Pca2_1 Hf0.5Zr0.5O2 (111) slab in vacuum (5 cation layers), spontaneous polarization along c, Hf and Zr on alternating atomic planes, 2 F⁻ per 45 Å² added at the positive surface with an equal number of O exchanged for F at the negative one by one-shot HSE06 on r2SCAN+rVV10 orbitals and geometries (remark: not checked against measurements; it may have no barrier to the lower form; only metastable; the k-mesh can miss a band edge) → IE (positive polar face) 7.37 eV, ionisation energy I of the surface with negative bound charge 7.25 eV, electron affinity (positive polarization face) 2.03 eV, electron affinity (EA) on the face with negative polarisation charge 1.90 eV, theoretical band gap (counting any surface states) 5.34 eV
bixbyite In2O3, carbon at the oxygen position complexed with carbon at the oxygen position, ground-state configuration in each charge state by hybrid DFT (HSE06) (remark: not checked against measurements) → shift of the defect formation energy on -1.5% hydrostatic volume change, q = +2, Fermi level pinned at the valence band maximum 170 meV, shift of the defect formation energy on +1.5% hydrostatic volume change, q = +2, Fermi level pinned at the valence band maximum -172 meV, formation energy shift for q = +2 at EF = EV under -2% in-plane biaxial strain on (001), energetically preferred orientation 70 meV, formation energy shift for q = +2 at EF = EV under +2% in-plane biaxial strain on (001), energetically preferred orientation -364 meV, formation enthalpy change of the defect in charge state +2 with uniaxial loading along [110] to -1% strain, preferred orientation, Fermi energy at the valence-band edge -24 meV, formation enthalpy change of the defect in charge state +2 with uniaxial loading along [110] to +1% strain, preferred orientation, Fermi energy at the valence-band edge -65 meV
amorphous 2:3:1 indium-gallium-zinc oxide, O atom (bonded to 2 In and 1 Ga at 1.83 to 2.11 Å), defect-free quenched configuration #2 by HSE06 on r2SCAN geometries (remark: such values missed their lab check; a learned potential made the glass) → nuclear quadrupole coupling constant C_Q of ¹⁷O 5.78 MHz
reaction of the H2PO4⁻ anion with Ti(OH)3–OTi(OH)3 (model compound for TiO2) that cleaves the Ti–O linkage in water, plus 3 explicit H2O, etchant conc. 1 M, route beginning with attachment of the incoming group to the metal by ωB97M-V/SMD//B3LYP-D4 (remark: this method missed its lab check; includes the metal's uptake of water; the metal may hold too few waters; forms with a further bridge, which can be much lower, were left out) → electronic energy ΔE of the prereaction complex referenced to the free reactants -83.8 kJ/mol, ΔE_elec of TS1 (Ti-O formation) vs. separated reactants -74.9 kJ/mol, electronic energy of INT1 (scissile bond intact, new group other than water bound to the metal) relative to the isolated reactants -95.7 kJ/mol, Eel(TS2, Ti–O forming) − Eel(separated reactants) -91.7 kJ/mol, electronic energy, with respect to the isolated reactants, of the second intermediate with the bond unbroken and a new group other than H2O bound to the metal centre -119.7 kJ/mol, TS3 electronic energy relative to the sum of the isolated reactant energies (2-fold H transfer) -50.8 kJ/mol